DFT results

[PET-OMat-S (machine-learned potential)] LuTaSe4 (P2/c), -3% uniaxial strain along [010], other dimensions held: frequency of the lowest Γ-point optical mode (negative values denote imaginary frequencies) = 45.42 cm-1
[HSE06] tetragonal ordered MgS₀.₈Te₀.₂ (I-4m2), biaxial ε∥ = +2.25%, (001) plane: frequency of the lowest Γ-point optical mode (negative values denote imaginary frequencies) = 57.03 cm-1
[r²SCAN] orthorhombic ordered In₀.₈Ga₀.₂P₀.₂As₀.₈ (Imm2), [010] axis strained by -2.4%, remaining dimensions unchanged: frequency of the lowest Γ-point optical mode (negative values denote imaginary frequencies) = 44.24 cm-1
[rev-vdW-DF2] hexagonal ordered Ge₀.₅Si₀.₅C (P-6m2), +0.5% uniaxial strain parallel to [1-100]: frequency of the lowest Γ-point optical mode (negative values denote imaginary frequencies) = 45.13 cm-1, orientation-averaged phonon thermal conductivity at room temperature = 50.59 W/(m K), lattice thermal conductivity perpendicular to the c axis at room temperature = 75.07 W/(m K), c-axis lattice thermal conductivity at room temperature = 1.627 W/(m K), isotropic average of the lattice thermal conductivity tensor at room temperature in the absence of isotopic disorder = 53.21 W/(m K)